tetragonal CrRbF$_{3}$ perovskite [I4/mcm], double counting: following, kelvin: 600 by PBEsol+DMFT at 600 K, paramagnetic -> largest screened local moment along one axis from paramagnetic DMFT 3.9 μ_B, largest equal-time local moment along one axis in DMFT 3.95 μ_B